Mo₂SiGe₃ [Cm]; MACE-MPA-0 (machine-learned potential); K0: 166 GPa
RbCsH₂Br₄ [I422]; vdW-DF-cx; K0: 13 GPa
CuNaRbAs [P2₁/m]; r2SCAN; K0: 17 GPa
PdPtFe₄ [F4̄3m]; EAM (force field); K0: 216 GPa
Ga₃InN₂As₂ [R3m]; r2SCAN; K0: 91 GPa
Ga₂MgGeN₄ [I4̄2m]; PBEsol; K0: 173 GPa
Zn₄CdS₅ [Imm2]; PET-OMAD-S (machine-learned potential); K0: 72 GPa
AgBrCl [P2₁/m]; rVV10; K0: 25 GPa
PbCd3Se2S2 [Cm]; N12; K0: 28 GPa
AlInAg₆ [R3̄]; MACE-MPA-0 (machine-learned potential); K0: 70 GPa
AuAg₃Pt₄W₄ [I4mm]; EAM (force field); K0: 136 GPa
Pt₃IrNb₄Ca₂ [Amm2]; r2SCAN (remark: doubtful: it relaxed to a cell whose proportions differ from the given one's by over 8%); K0: 137 GPa